Simulation summary

monoclinic zirconium(IV) oxide [No. 14], La–Cl complex (La_Zr–Cl_O), 0 charge state, on the oxygen site with 3 zirconium neighbors between 2.05 and 2.16 Å
functional: r2SCAN meta-GGA
average net Bader charge of 3 oxygen atoms at a distance of 2.3 Å from the defect centre: -1.33 e
Bader charge on a single O atom at 2.7 Å from the defect centre: -1.29 e
Bader charge on a single Zr atom at 2.8 Å from the defect centre: 2.58 e
Bader charge on a single Zr atom at 2.9 Å from the defect centre: 2.60 e
Bader charge on a single O atom at 3.0 Å from the defect centre: -1.30 e
average net Bader charge of 4 oxygen atoms at a distance of 3.5 Å from the defect centre: -1.35 e